DFT results

Calculations on a substrate-free Hf<sub>0.5</sub>Zr<sub>0.5</sub>O<sub>2</sub> film 6 cation layers thick, cut parallel to the (001) plane of the antipolar Pbca crystal (orientation given in the axes of a 10.0 × 5.2 × 5.1 Å cell, Hf planes alternating with Zr planes, 2 H<sub>2</sub>O per surface, in-plane cell area 53 Å²) with r2SCAN+rVV10 (remark: not checked against measurements; the bare film is only metastable; sensitive to the arrangement of H) yield a change in ionisation energy from the bare film (from the bulk band edge, mean of both faces) of -0.86 eV.